Simulation summary

Within HSE06, orthorhombic CaO3Ti is found to have a calculated width of the largest electronic gap close to EF of 3.918 eV and a calculated highest occupied to lowest unoccupied eigenvalue gap of 3.918 eV. In experiments on it, the band gap is 3.6 eV (approximate).